The reaction Al-O + H2O → Al-OH + H-O of one molecule with one Al-O bond in Zr₂Al₂O₇ in the amorphous state (at one 1.79 Å bond picked for a low product, with the attacked Al bonded to 4 O, and the leaving O to 2 Al and 1 Zr at angles of 112° and 135° to the bond, in the product) was studied in r2SCAN+rVV10 (remark: a learned potential made the glass; other bonds change too; the molecule falls apart with no barrier; the attacked bond doesn't fully break), where its partial charge of the attacked aluminum from Bader analysis equals 2.51 e, its Bader effective charge of the departing O atom equals -1.50 e, its q_Bader(O of the molecule) equals -1.38 e and its Bader charge on the transferred H atom equals 0.64 e. Within r2SCAN+rVV10, the reaction Al-O + H2O → Al-OH + H-O of one molecule with one Al-O bond in amorphous Al2SiO5 (at one 1.81 Å bond picked as typical, with the attacked Al bonded to 4 O, and the leaving O to 3 Al at angles of 110° and 115° to the bond, in the product) (remark: a learned potential made the glass; other bonds change too; the attacked bond doesn't fully break) is found to have a partial charge of the attacked aluminum from Bader analysis of 2.51 e, a Bader effective charge of the departing O atom of -1.50 e, a q_Bader(O of the molecule) of -1.50 e and a Bader charge on the transferred H atom of 0.66 e.